With PET-MAD-S 1.6 (machine-learned potential), we obtain for CuAu-I ordered InGaAs₂ a softest optical mode frequency at q = 0 (negative if unstable) of 66.55 cm^-1.

Calculations on GeC (P3m1, no. 156) (-1.5% (0001) biaxial strain) with DFT (r2SCAN) yield a softest optical mode frequency at q = 0 (negative if unstable) of 106.3 cm^-1.

Calculations on SiSn (Fmmm, no. 69) (-1.2% (010) biaxial strain) with GFN1-xTB (tight binding) (remark: doubtful: it relaxed to a cell whose proportions differ from the given one's by over 8%) yield a softest optical mode frequency at q = 0 (negative if unstable) of -43.52 cm^-1.

With DFT (PBE), we obtain for YLuO3 (P3m1) (+3.6% biaxial strain in the (0001) plane) a softest optical mode frequency at q = 0 (negative if unstable) of 114.1 cm^-1, a mean electronic dielectric constant ε_∞ of 4.408, a zero-frequency electronic refractive index (directional average) of 2.100 and a linear birefringence (e-ray index minus o-ray index) of -0.009.

With GFN1-xTB (tight binding), we obtain for TiSi₄C₅ (P3m1, no. 156) a softest optical mode frequency at q = 0 (negative if unstable) of 99.71 cm^-1.

Calculations on ZnCdHgSe3 (P3m1) with PET-OMat-S (machine-learned potential) yield a softest optical mode frequency at q = 0 (negative if unstable) of 26.33 cm^-1.

With DFT (PBEsol), we obtain for wurtzite CdTe (under 1.5 GPa pressure) a softest optical mode frequency at q = 0 (negative if unstable) of 24.06 cm^-1.

Calculations on GeSi₂O₆ (C2, no. 5) (uniaxial strain ε = +1% along [001]) with rigid-ion Morse (force field) yield a softest optical mode frequency at q = 0 (negative if unstable) of 138.5 cm^-1.

Calculations on WS₂ (P6₃/mmc, no. 194) (+3.6% (0001) biaxial strain) with optB88-vdW yield a softest optical mode frequency at q = 0 (negative if unstable) of 27.17 cm^-1.

With DFT (PBEsol), we obtain for LiCuIBr (P3m1) a softest optical mode frequency at q = 0 (negative if unstable) of 37.96 cm^-1 and a mean electronic dielectric constant ε_∞ of 4.455.

Calculations on HfTaN2 (P-6m2) with PET-OMAD-S (machine-learned potential) yield a softest optical mode frequency at q = 0 (negative if unstable) of 112.3 cm^-1.

Calculations on cassiterite (SnO₂) (+2% (110) biaxial strain) with DFT (LDA) yield a softest optical mode frequency at q = 0 (negative if unstable) of 116.8 cm^-1.